Computed values

formula; symmetry; system; method; result
Ba2TiRuO6; Fm-3m; -; PBEsol+DMFT; "largest screened d-shell local moment in the paramagnetic phase 1.584 Bohr magnetons; largest equal-time local magnetic moment of any d shell 2.008 Bohr magnetons"
Ni2PtS2SeTe3; P1; -; PBEsol+DMFT; "largest screened d-shell local moment in the paramagnetic phase 0.099 Bohr magnetons; largest equal-time local magnetic moment of any d shell 1.053 Bohr magnetons; quasiparticle mass enhancement 1/Z 1.129"
CrPt6In; P4/mmm; Mn substituting for Cr, 1 in 4; PBEsol+DMFT; "largest screened d-shell local moment in the paramagnetic phase 4.008 Bohr magnetons; largest equal-time local magnetic moment of any d shell 4.106 Bohr magnetons"
chromium iron antimonide (CrFeSb4); P2/m; (110)-oriented surface, slab thickness = 5.5 Å; PBEsol+DMFT; "largest screened d-shell local moment in the paramagnetic phase 1.736 Bohr magnetons; largest equal-time local magnetic moment of any d shell 2.244 Bohr magnetons"
potassium vanadium sulfide (KV5S8); C2/m; -; PBEsol+DMFT; "largest screened d-shell local moment in the paramagnetic phase 0.622 Bohr magnetons; largest equal-time local magnetic moment of any d shell 1.912 Bohr magnetons"
Ti3In intermetallic; Fm-3m; -; PBEsol+DMFT; "largest screened d-shell local moment in the paramagnetic phase 1.044 Bohr magnetons; largest equal-time local magnetic moment of any d shell 1.878 Bohr magnetons"
Mn2AlB2 MAB phase; Cmmm; Mg substituting for Al, 1 in 5; PBEsol+DMFT; "largest screened d-shell local moment in the paramagnetic phase 0.521 Bohr magnetons; largest equal-time local magnetic moment of any d shell 1.890 Bohr magnetons"
RhCo3 intermetallic; P6_3/mmc; -; PBEsol+DMFT; "largest screened d-shell local moment in the paramagnetic phase 0.717 Bohr magnetons; largest equal-time local magnetic moment of any d shell 1.628 Bohr magnetons"
titanium chromium arsenide (TiCrAs); P-62m; (10-10)-oriented surface, slab thickness = 11.4 Å; PBEsol+DMFT; "largest screened d-shell local moment in the paramagnetic phase 2.923 Bohr magnetons; largest equal-time local magnetic moment of any d shell 3.343 Bohr magnetons"
NiP2Si; P-4m2; -; PBEsol+DMFT; "largest screened d-shell local moment in the paramagnetic phase 0.090 Bohr magnetons; largest equal-time local magnetic moment of any d shell 1.020 Bohr magnetons"
NiIn2Te4; C2; -; PBEsol+DMFT; "largest screened d-shell local moment in the paramagnetic phase 0.410 Bohr magnetons; largest equal-time local magnetic moment of any d shell 1.035 Bohr magnetons; quasiparticle mass enhancement 1/Z 1.528"
iron cobalt germanide (FeCo5Ge3); P6_3/mcm; neutral Ge-on-Fe antisite defect (Ge_Fe), supercell of 36 atoms; PBEsol+DMFT; "largest screened d-shell local moment in the paramagnetic phase 2.371 Bohr magnetons; largest equal-time local magnetic moment of any d shell 2.603 Bohr magnetons"